Simulation summary

Sc2CS [R-3m]; DFT-r2SCAN; E_form -1.6 eV per atom
Ti3Pd4Si4 [Immm]; DFT-r2SCAN; E_form -0.7 eV per atom
Cd2Si2As3P [C2]; DFT-r2SCAN; E_form -0.2 eV per atom
Y2H2TeSe [P-3m1]; DFT-r2SCAN; E_form -1.5 eV per atom
ZrAg2Zn9 [R-3m]; DFT-r2SCAN; E_form -0.1 eV per atom
C10H6Cl2N2O2 [P21/c]; r2SCAN+rVV10; E_form -0.2 eV per atom
Gd2Bi2O7 [Fd-3m]; DFT-r2SCAN; E_form -2.2 eV per atom
ordered VW0.5Mo0.5 [Fm-3m]; DFT-r2SCAN; E_form -0.1 eV per atom
Hf8In2C3N3 [P-3m1]; DFT-r2SCAN; E_form -1.2 eV per atom
alpha-BiB3O6 [C2]; DFT-r2SCAN; E_form -2.3 eV per atom
YCoSb [Pnma]; DFT-r2SCAN; E_form -0.7 eV per atom
Au2Si [C2/m]; DFT-r2SCAN; E_form 0.1 eV per atom
C5H5CoN5O3 [P-1]; r2SCAN+rVV10; E_form -0.3 eV per atom
Ag2ZnGa [Fm-3m]; DFT-r2SCAN; E_form 0.0 eV per atom
NaCa3Sb2H [Immm]; r2SCAN+rVV10; E_form -1.0 eV per atom
La2ZnIn [Fm-3m]; DFT-r2SCAN; E_form -0.5 eV per atom
Sr2Pb2DyCu3O8 [P4/mmm]; r2SCAN+U; E_form -2.0 eV per atom
YCuSc4S8 [R3m]; DFT-r2SCAN; E_form -2.0 eV per atom
TaW4Mo5 [P4/mmm]; DFT-r2SCAN; E_form -0.1 eV per atom
Pa6CCl15 [I4mm]; r2SCAN+rVV10; E_form -2.0 eV per atom
In7Sn4Bi [C2/m]; DFT-r2SCAN; E_form 0.0 eV per atom
CsLiN2H4S2O6 [P-1]; DFT-r2SCAN; E_form -1.2 eV per atom
C9H14O6 [P21]; r2SCAN+rVV10; E_form -0.5 eV per atom
Tb3CuSiSe7 [P63]; DFT-r2SCAN; E_form -1.6 eV per atom
Ag2Nb4O11 [Cc]; DFT-r2SCAN; E_form -2.4 eV per atom
K2BaHgF6 [P21/c]; DFT-r2SCAN; E_form -2.9 eV per atom
NbPd4Ge [C2/c]; DFT-r2SCAN; E_form -0.4 eV per atom
V3W2 [C2/m]; DFT-r2SCAN; E_form -0.1 eV per atom
Ba4Zn3 [R-3m]; DFT-r2SCAN; E_form -0.1 eV per atom
CaYMgAl [P4mm]; DFT-r2SCAN; E_form -0.2 eV per atom
Ca2RhAu3Ga4 [P-4m2]; DFT-r2SCAN; E_form -0.7 eV per atom
BaNiZn4 [Immm]; DFT-r2SCAN; E_form -0.1 eV per atom